First-principles data

PBE0 run on F6 Hg1 Lu1 Na1 [#190] finished: theoretical Eg (direct) = 5.71 eV, theoretical density = 7.81 g cm⁻³
DFT (PBE) run on Pd1 S5 Ta2 [#12] finished: net magnetization = 0.00 μB per atom
the Wannier-Mott model (on r2SCAN's masses and permittivity) run on orthorhombic perovskite barium hafnium sulfide (remark: by the Wannier-Mott model) finished: theoretical exciton binding energy Eb accounted for in the optical band gap = 0.04 eV
HSE06 hybrid DFT run on sodium hexafluoroarsenate [#225] finished: theoretical bandgap energy = 8.11 eV
r2SCAN meta-GGA run on Re1 Ta2 V1 [#225] finished: bulk modulus K = 215 GPa
r2SCAN+U run on mullite-type BiMn2O5 finished: maximum magnetic moment on an individual atom = 3.32 μ_B, magnetisation μ0M = 0.87 T
r2SCAN meta-GGA run on Zn5Te4S [R3m] finished: E_form = -0.60 eV per atom
HSEsol run on Se2 Tl1 Y1 [#166] finished: net magnetization = 0.00 μB per atom
HSE06 hybrid DFT run on Cs1 K1 S3 [#62] finished: theoretical bandgap energy = 2.35 eV
r2SCAN meta-GGA run on C5 Eu1 Ta2 W2 [#166] finished: maximum magnetic moment on an individual atom = 6.41 μ_B, magnetisation μ0M = 0.65 T, absolute value of the spin polarization at EF = 17 %, energetic preference for ferromagnetism over the lowest-lying alternative ordering = 9 meV per magnetic atom
r2SCAN meta-GGA run on Co3Pt [Pm-3m] finished: net magnetization = 1.60 μB per atom
r2SCAN meta-GGA run on Fe3NiN [Pm-3m] finished: theoretical density = 7.47 g cm⁻³, energy above the convex hull of competing phases = 54 meV/atom, atomization energy per atom = 4.74 eV per atom, total density of states (TDOS) at EF = 0.73 per eV per atom